Calculated properties

formula	symmetry	functional	density [g/cm³]	energy above competing phases [meV/atom]	cohesive energy [eV/atom]	states at Fermi level [per eV per atom]
monoclinic Ir₃O₆(O₂)	P2₁/c	DFT (r2SCAN)	9.78	98	4.69	0.45